At the HSE level, a hexagonal Al₃NiPt₂Hf₃(101̄0) slab in P6̄2m, #189 (12.2 Å thick layer) shows a vacuum work function of 4.13 eV.